Computed values

r2SCAN gives Sc3InN4 (space group C2/m) (C2/m order with 46% unlike pairs) a calculated band gap of 1.11 eV. PBEsol gives Pb4Sn2P2O13 (space group Imm2) an a of 7.184 angstrom, a b of 7.198 angstrom, a unit cell dimension c of 10.06 angstrom, a ρ of 8.534 g/cm^3 and an average nearest-neighbor distance of 1.918 angstrom. PBE predicts that Si2GeO6 (space group C2) (+2.25% biaxial strain in the (001) plane, other dimensions held) (remark: doubtful) has an orientationally averaged effective hole mass (harmonic average) of 3.362 m_e. PBEsol predicts that monoclinic TaNbW<sub>2</sub>O<sub>8</sub> (space group #6) (+1% uniaxial strain along [001]) has a density of electronic states g(E) within roughly 0.4 eV on either side of the Fermi level of 0.395 states/eV per atom, a ΔE vs. the undeformed cell of 0.597 meV atom⁻¹ and a uniaxial normal stress (compression negative) of 1.758 GPa. PET-OMat-S (machine-learned potential) predicts that Co3PdSi4 (space group R3) (+2% biaxial strain in the (10-10) plane, other dimensions held) has a ΔE vs. the undeformed cell of 12.53 meV atom⁻¹ and a mean in-plane normal stress in the tension-positive convention of 8.142 GPa. PBEsol predicts that cubic Sn<sub>3</sub>PbTe<sub>4</sub> (space group #221) has a volume per atom of 31.6 Å^3/atom. PBEsol predicts that orthorhombic InAlP<sub>2</sub> (space group #26) has a static dielectric constant κ of 11.9. SevenNet-l3i5 (machine-learned potential) gives La2SiGe (space group Pmn21) a bulk modulus B of 63 GPa. MS2 gives tetragonal Li<sub>2</sub>TaAsO<sub>6</sub> (space group #83) (on the lattice of Li2TaNbO6) an effective mass of electrons of 0.30 m_e. LDA predicts that rhombohedral CuAlC<sub>2</sub>O<sub>6</sub> (space group #148) has a calculated direct band gap of 1.245 eV. PET-MAD-S 1.6 (machine-learned potential) predicts that Na8InAg3Pb4 (space group P-6m2) has a ΔE<sub>f</sub> of -0.16 eV atom⁻¹. EAM (force field) predicts that L11 NiCu (-0.8% uniaxial strain along [1-100]) has a ΔE vs. the undeformed cell of 0.433 meV atom⁻¹ and a uniaxial normal stress (compression negative) of -1.501 GPa.